DFT results

Crystal; System; Theory; Remark; Result
wurtzite GaN with Mg on 25% of the cation sites and Si on 25% of the cation sites; stress-free, one quasi-random Ga24Mg12Si12N48 cell; r2SCAN+rVV10; -; "Bader charge of Ga (average) 1.66 e; Bader charge of Mg (average) 1.70 e; Bader charge of Si (average) 3.14 e; Bader charge of N (average) -2.04 e"
amorphous InGaZnO4 (cooled at 270 K/ps); "O atom (neighbours Ga at 1.81 Å (which has 3 O), Zn at 2.00 Å (4 O), In at 2.07 Å (6 O); 2.91 Å from the defect) at interstitial H (charge -1; as H on metal; nearest metals Ga at 1.6 Å, Zn at 3.0 Å, In at 3.0 Å, Zn at 3.1 Å and Ga at 3.2 Å)"; r2SCAN ΔSCF; "not checked against measurements; a learned potential made the glass; usually not the lowest form at this charge; includes a lasting rearrangement of the glass; without the cell's charged background, about 0.2 eV higher per unit of positive charge"; core-electron binding energy shift ΔCEBE of O 1s from the O mean in the defect-free film -0.15 eV
monoclinic hafnium oxide; missing hafnium atom next to hydrogen in an interstitial position, in its lowest form at each charge; DD-r2SCAN; not checked against measurements; "minimum eigenvalue of the elastic dipole tensor P(q = -3), electron chemical potential at the VBM (positive for a defect that expands the host) 2.3 eV; intermediate principal component of the defect elastic dipole in charge state -3, Fermi energy at the valence-band maximum, positive for a defect that expands the host 6.0 eV; elastic dipole tensor, max. principal value (q = -3, EF at VBM, > 0 for expansion) 18.0 eV"
gaseous InBr⁻; doublet, anion of: indium monobromide; ωB97X-D3(BJ); -; "zero-point energy 0.010 eV; harmonic vibrational wavenumber 168 cm^-1"